Simulation summary

formula & symmetry & theory & result \\
\hline
sodium manganese sulfide (Na$_{5}$MnS$_{4}$) & Pmmn & r2SCAN meta-GGA & average Bader volume of Na 10.6 Å^3; average Bader volume of Mn 13.3 Å^3; average Bader volume of S 43.6 Å^3 \\
La3YPd12 & P4/mmm & r2SCAN meta-GGA & average Bader volume of La 18.0 Å^3; average Bader volume of Y 13.4 Å^3; average Bader volume of Pd 18.6 Å^3 \\
Y2Ni5Si4 & Fmmm & r2SCAN meta-GGA & average Bader volume of Y 14.9 Å^3; average Bader volume of Ni 14.7 Å^3; average Bader volume of Si 14.4 Å^3 \\
Zr-Al-Sn compound Zr$_{6}$AlSn & P4/mmm & r2SCAN meta-GGA & average Bader volume of Zr 19.7 Å^3; average Bader volume of Al 24.2 Å^3; average Bader volume of Sn 30.4 Å^3 \\